Calculated properties

Crystal	Symmetry	Theory	Result
monoclinic YbBiO4	P2/c	DFT (r2SCAN)	rate of change of the band gap with pressure -2.0 meV/GPa; theoretical ∂E_g/∂(ln V) 0.27 eV; theoretical hydrostatic deformation potential of the lowest direct gap (dE/d ln V) 0.52 eV; log-log slope of magnetic moment versus volume 0.03; modulus of hydrostatic compression 134 GPa
KLiZnO2	C2/m	DFT (r2SCAN)	rate of change of the band gap with pressure 67.4 meV/GPa; theoretical ∂E_g/∂(ln V) -4.51 eV; theoretical hydrostatic deformation potential of the lowest direct gap (dE/d ln V) -4.51 eV; modulus of hydrostatic compression 66.9 GPa
low-temperature rhombohedral GaMo4S8	-	DFT (r2SCAN)	rate of change of the band gap with pressure -15.4 meV/GPa; theoretical ∂E_g/∂(ln V) 1.50 eV; theoretical hydrostatic deformation potential of the lowest direct gap (dE/d ln V) 0.98 eV; log-log slope of magnetic moment versus volume 0.48; modulus of hydrostatic compression 97.4 GPa
monoclinic Sr3Al2Sb4	C2/c	r2SCAN+rVV10	rate of change of the band gap with pressure -32.3 meV/GPa; theoretical ∂E_g/∂(ln V) 1.27 eV; theoretical hydrostatic deformation potential of the lowest direct gap (dE/d ln V) 1.39 eV; modulus of hydrostatic compression 39.2 GPa
Cu(AsF6)F	Imma	DFT (r2SCAN)	rate of change of the band gap with pressure -6.8 meV/GPa; theoretical ∂E_g/∂(ln V) 0.07 eV; theoretical hydrostatic deformation potential of the lowest direct gap (dE/d ln V) 0.17 eV; log-log slope of magnetic moment versus volume -0.02; modulus of hydrostatic compression 9.9 GPa
KAs2	C2/m	r2SCAN+rVV10	rate of change of the band gap with pressure 75.4 meV/GPa; theoretical ∂E_g/∂(ln V) -1.92 eV; theoretical hydrostatic deformation potential of the lowest direct gap (dE/d ln V) -1.87 eV; modulus of hydrostatic compression 25.4 GPa
monoclinic CaAgSbTe3	P21/m	r2SCAN+rVV10	rate of change of the band gap with pressure 53.7 meV/GPa; theoretical ∂E_g/∂(ln V) -1.97 eV; theoretical hydrostatic deformation potential of the lowest direct gap (dE/d ln V) -3.00 eV; modulus of hydrostatic compression 36.6 GPa
orthorhombic BaLaCuS3	Pnma	DFT (r2SCAN)	rate of change of the band gap with pressure -15.3 meV/GPa; theoretical ∂E_g/∂(ln V) 1.00 eV; theoretical hydrostatic deformation potential of the lowest direct gap (dE/d ln V) 1.00 eV; modulus of hydrostatic compression 65.4 GPa